Calculated properties

Crystal & Space group & Method & Remark & Energy measured from that of the P31m ordering with an unlike-pair fraction of 67% [meV/atom] \\
\hline
Ga3Al3As2PSb3 & P31c & SCAN & doubtful: it includes the strain energy of another functional's geometry & 0.992 \\